formula	symmetry	method	remark	density of states within about 0.4 eV of the Fermi level [states/eV per atom]
Na2SeO	#123	PBE+D3(BJ)	doubtful: the average over energy may be far from the value at the Fermi level itself, and can even change the other way	0.540